Simulation summary

PtRh$_{3}$ (space group Pm$\bar{3}$m, No. 221); HSE12s (remark: without LO-TO splitting); highest zone-center phonon frequency: 239 cm-1
In3BN3P (space group P3m1), -2% biaxial strain in the (11-20) plane; DFT-r2SCAN (remark: without LO-TO splitting); highest zone-center phonon frequency: 949 cm-1